Computed values

Within linear response in r2SCAN, Nb₂TiB in Cmcm (spin-orbit: if heavy) is found to have an electron-phonon coupling parameter λel-ph of 0.98. Cu₆Ge₁₉O₃₂ in P2/m (wavelength: 555, thickness: 200) was studied in r²SCAN, where its CIE b* equals 20, its chroma equals 20, its flat-surface absorptance averaged over the solar spectrum equals 60 %, its T_vis (daylight, 200 nm thick film) equals 0.00 %, its width of the photon-energy range with indefinite permittivity equals 0.22 eV and its polarization-dependent reflectance difference (555 nm) equals 6 points.